DFT results

r²SCAN on r²SCAN+rVV10 geometries gives a surface Ru atom (bonded to 9 Ru, and to Al of the adsorbate; level with the adsorbate-free surface's top heavy atom) beside intact adsorbed AlEt3 on clean (0001) surface of ruthenium (adsorbed at a surface density of 0.99 × 10¹⁴ per cm²) (remark: partly dissociated, with a bond stretched by over 18%) a ground-state Bader charge of Ru of -0.39 e and a Bader charge on Ru in the core-hole state, including the charge of the hole of -0.61 e. HSE06 on r²SCAN geometries predicts that a Zn atom (neighbours O at 1.90, 1.96 and 1.99 Å; nearest metal Zn at 2.79 Å; 1.69 Å from the defect) at an O vacancy (charge +1; the missing O was bonded to 1 In and 3 Zn; nearest metals Zn at 1.7 Å, In at 1.8 Å, Zn at 2.2 Å, Zn at 2.7 Å and In at 3.2 Å) in amorphous In-Zn oxide (In:Zn = 1:2) (remark: a learned potential made the glass; it may ionize in a larger cell; this form is never the stable one in HSE06) has a local s spin magnetization inside the PAW sphere of 0.047 electrons, a p-orbital spin population in the atom's PAW sphere of 0.044 electrons and a d spin density integrated over the atom's PAW sphere of 0.007 electrons. ωB97M-V//r²SCAN+rVV10 gives the reaction Cl* + H* → HCl(g) (recombinative desorption) at the two atoms of one dimer (Si-Cl and Si-H) on otherwise H-covered Si(001)-2×1, strained by −1.5% in its plane (2.29 nm² cell) (remark: not checked against measurements) a net reaction energy to the desorbed, separated products of 3.17 eV, a reaction energy ΔE before by-product desorption, products adsorbed of 2.83 eV and an energy cost of desorbing the gaseous product from the surface of 0.34 eV. B2GP-PLYP-D3(BJ)//ωB97X-D3(BJ) gives gaseous TaCl4(OAc) (name: (acetato)tetrachlorotantalum) (remark: not checked against measurements) a vertical ionisation energy (VIE) of 11.07 eV, an adiabatic ionisation energy of 9.97 eV, a vertical electron affinity (VEA) of 1.95 eV, an adiabatic electron affinity of 2.22 eV and an anion vertical electron detachment energy (VEDE) of 2.50 eV. HSE06 on r²SCAN geometries gives heavily Sb-doped 4H-SiC (P6_3mc) with 2.08% substitution on the C sublattice (1.0×10²¹ cm⁻³) (neutral dopant in a periodic supercell, hexagonal site with 4 Si neighbors, undoped r2SCAN lattice parameters, 3m site symmetry, without SOC) (remark: this method missed its lab check; another form is close in energy, and other methods may prefer it) a calculated doping-induced change in the separation of the host-like conduction and valence band edges of -0.382 eV. PBEsol ΔSCF on HSE06+D3(BJ) geometries predicts that an O atom (bonded to 4 Hf at 2.09 to 2.44 Å; 3.0 Å into the amorphous HfO2 from the interface) in a stack of amorphous HfO2 on monolayer WSe2 (remark: atoms' shifts narrowly missed their lab check; one small model of the interface) has an O 1s binding energy shift relative to the average inside the amorphous HfO2 of -0.13 eV, an initial-state contribution to the O 1s core-level shift relative to the mean line inside the amorphous HfO2 of -0.13 eV and an O 1s final-state shift vs. the mean BE inside the a-HfO2 layer of 0.00 eV. r²SCAN-D4/SMD//B3LYP-D4 predicts that Si–O bond cleavage in Si(OH)F2-OSiH3 (a cluster model of SiO2) by HCl in aqueous solution (1 M pre-complexed etchant, +3 explicit H2O, associative route) (remark: this method missed its lab check) has a Gibbs free energy of the reactant complex relative to the separated reactants at 25 °C of 14.4 kJ/mol, a Gibbs free energy change at 25 °C from the separated reactants to transition state 1 (Si-Cl bond-forming step) of 51.6 kJ/mol, a Gibbs free energy of the intermediate (adduct) relative to the separated reactants at 25 °C of 47.9 kJ/mol, a Gibbs energy of the Si–O cleavage/H-transfer transition state TS2 at 25 °C relative to the reactants at infinite separation of 89.0 kJ/mol and a G(product complex) − G(separated reactants) at 25 °C of 54.1 kJ/mol. r²SCAN+rVV10 predicts that wurtzite Al0.75Sc0.25N with 8.33% B on the cation sublattice ((0001) film, biaxial strain ε = +3%, one Al32Sc12B4N48 quasirandom cell, no domain walls) (remark: not checked against measurements) has a stiffness tensor element c11 of 272 GPa, a stiffness tensor element c12 of 116 GPa, a stiffness tensor element c13 of 115 GPa, a stiffness tensor element c33 of 177 GPa and a stiffness tensor element c44 of 118 GPa. PBE0-D3(BJ)//ωB97X-D3(BJ) gives the gas-phase dissociative electron attachment e⁻ + InMe2(NMe3) → InMe2⁻ + NMe3 (remark: not checked against measurements) a thermochemical threshold at 0 K of -0.52 eV. LAK on r²SCAN geometries predicts that an O atom (bonded to 2 In and 1 Zn; to 3 In and 1 Zn without the defect; 3.12 Å from the defect) at an O vacancy holding one H (charge +1; as H on metal; the missing O was bonded to 1 In and 2 Zn; nearest metals In at 1.8 Å, Zn at 2.1 Å, Zn at 2.7 Å, In at 3.6 Å and In at 3.6 Å) in amorphous InZnO_x (In/Zn = 5/1) (remark: such values missed their lab check; a learned potential made the glass) has a ¹⁷O NMR quadrupolar coupling parameter C_Q of 4.04 MHz. harmonic transition-state theory on rev-vdW-DF2 predicts that the reaction Mo((CH3)3CN)2(N(CH3)2)2(NH)* → Mo((CH3)3CN)2(HN(CH3)2)(N(CH3)2)N* on Mo/N-terminated β-Mo2N(001) (remark: this method missed its lab check on barriers; further bonds break past the saddle) has a lg(k_fwd/s⁻¹) at 200 °C of 4.7, a lg(k_fwd/s⁻¹) at 300 °C of 6.1, a lg(k_fwd/s⁻¹) at 400 °C of 7.0 and a log10 kr (s⁻¹) for the reverse reaction at 300 °C of 7.3. ωB97M-V//r²SCAN+rVV10 predicts that MeSO3H adsorbed on Si0.5Ge0.5(100)-(2×1), with one H on each dimer atom (molecular adsorption, coverage 0.82 nm⁻²) (remark: not checked against measurements; one random arrangement of the alloy) has an adsorption energy, defined as E(adsorbate/surface) − E(surface) − E(free adsorbate) of -0.50 eV. HSE06 ΔSCF on r²SCAN geometries gives an In atom (neighbours O at 2.04, 2.09, 2.09 and 2.52 Å; H at 1.75 Å; nearest metal Zn at 3.05 Å; 1.75 Å from the defect) at an O vacancy holding two H (charge 0; as two H on metals; the missing O was bonded to 1 In, 1 Ga and 1 Zn; nearest metals Ga at 2.0 Å, Zn at 2.2 Å, In at 2.2 Å, Ga at 3.0 Å and Zn at 3.7 Å) in low-density amorphous structure of InGaZnO4 at 4.75 grams per cubic centimetre (remark: not checked against measurements; a learned potential made the glass) an In 3d core-level binding energy shift relative to the In average in the defect-free film of 0.07 eV. transition-state theory on optB88-vdW//r²SCAN+rVV10 predicts that the reaction NH2* + ethanedithiol → C2H5S2* + NH3 (ethanedithiol = 1,2-ethanedithiol) on a-Si3N4 surface bearing 4.3 NH2 groups and 4.3 NH groups per nm² (supercell area 1.16 nm², p_gas = 10 Pa) (remark: r2SCAN+rVV10 missed its lab check on sticking probabilities; a higher saddle may lie on the way; its edge-sharing tetrahedra may be unusually reactive; one patch of a glass that a learned potential made; the saddle covers only part of the step; the slab has a lower form) has a log10 of net reaction events per site per second at 150 °C, disregarding competing reactions of -3.2, a log10 of net reaction events per site per second at 250 °C, disregarding competing reactions of -2.9, a log10 of net reaction events per site per second at 350 °C, disregarding competing reactions of -2.6 and a log10 of net reaction events per site per second at 450 °C, disregarding competing reactions of -2.4. transition-state theory on rev-vdW-DF2//r²SCAN+rVV10 predicts that the etch step (*O)3Si(OH) + HF(g) + NH3(g) → (*O)2SiF(OH) + *OH + NH3(g) (HF breaking the Si-O back bond, with NH3 as the proton's relay) on a-SiO2 surface, OH coverage 4.1 nm⁻² (one Si at the site coordinated before the step to O at 1.60, 1.63, 1.64 and 1.64 Å, 1.45 nm² simulation cell) (remark: r2SCAN+rVV10 missed its lab check on barriers; a higher saddle may lie on the way; one patch of a glass that a learned potential made; one site of one small amorphous model; the products lie above the transition state; the saddle covers only a later part of the step; the surface is metastable, as it has a lower form) has a lg(k/s⁻¹) at 25 °C, reactant already adsorbed of -2.5, a lg(k/s⁻¹) at 250 °C, reactant already adsorbed of 4.0 and a lg(k/s⁻¹) at 600 °C, reactant already adsorbed of 7.5. RPBE//rev-vdW-DF2 gives the reaction Mo((CH3)3CN)* → Mo(CH3C(CH2)(CH3)N)* + H* on Mo(111) (remark: this method puts whole depositions too far uphill) a reaction energy at infinite separation of the adsorbed species of 0.05 eV. HSE06 gives Al on Si's site in Si2ON2 [Cmc21] (remark: a lower state may be missing; the host's gap may be too narrow; not checked against measurements) an acceptor ionization energy (0/-) of 0.75 eV and an E_CBM - E(0/-) of 5.85 eV. r2SCAN gives V_O near the interface of HfO2/SiO2 on Si0.75Ge0.25(001) pseudomorphically strained to Si (2.6 Å into the amorphous SiO2 from interface 1, the upper (001) face of Si0.75Ge0.25 against SiO2, total charge +1, reaction: among the atoms of Si-H-Si, a step that breaks Si-H and forms O-H) (remark: one path at one site in one model; a more direct path may be much lower; not checked against measurements) an ETS − EIS of 2.52 eV and a reverse reaction barrier of 1.34 eV. transition-state theory on rev-vdW-DF2//r²SCAN+rVV10 gives the reaction [S]* + Si2Cl6 → Cl* + [S]Si(SiCl3)Cl2* at a full inhibitor layer of butanethiol (bound by BuSH → C4H9* + S* + ½ H2; 2.7 per nm²) on bare tungsten(110) (supercell area 1.48 nm², p_gas = 10 Pa) (remark: not checked against measurements; an unconfirmed saddle; with estimated vibrations) a common logarithm of the forward reaction rate coefficient (per second, from the adsorbed state) at 400 °C of 5.4. r²SCAN+rVV10 predicts that the reaction MoF6 → MoF5* + F* on bare cobalt(0001) (simulation cell cross-section 0.84 nm²) (remark: not checked against measurements; other bonds change too) has a ΔE, separated reactants → adsorbed products, annealed surface of -2.36 eV. ωB97M-V//ωB97X-D3(BJ) predicts that gaseous (CH3)3CNCNC(CH3)3 (remark: not checked against measurements; the ion is at best metastable) has an adiabatic electron affinity for forming the anion as weakly bound fragments of -0.29 eV. rev-vdW-DF2 gives adsorbed CH3NH on silicon-terminated MoSi2(10-11) (hexagonal polymorph) a q_Bader(ads) of -0.68 e, a work function change upon adsorption at one adsorbate per 1.07 nm² of -0.57 eV and a top harmonic vibrational frequency of the adsorbed species of 3248 cm^-1. harmonic transition-state theory on RPBE//rev-vdW-DF2 gives the reaction CH2NH* → CH2N* + H* on Hf/N-terminated HfN(100) (remark: the program warned about an electronic state) a lg(k_fwd/s⁻¹) at 200 °C of -2.9, a lg(k_fwd/s⁻¹) at 300 °C of -0.1, a lg(k_fwd/s⁻¹) at 400 °C of 1.9, a common logarithm of the rate constant of the back reaction in s⁻¹ per site, at 300 °C and unit coverages of -1.6 and a reactive sticking coefficient at 300 °C (log10) of -4.5. RPBE predicts that Au_4/TiN(100) (clean surface) (best structure from the search, no reaction with the substrate) (remark: the same calculation in r2SCAN+rVV10 missed its lab check; a larger cell may hold a lower, longer shape) has an energy gain per atom on clustering of isolated adatoms (positive if clustering is favorable) of 0.09 eV, an E_(N−1) + E1 − EN (adsorbed clusters and isolated adatom) of 0.42 eV, a formation energy per atom relative to the bulk metal of 0.30 eV, an Eb = (E_slab + n E_atom − E_cluster/slab)/n of 2.15 eV and an E_frag (2 + 2 atoms, fragments adsorbed) of 0.81 eV.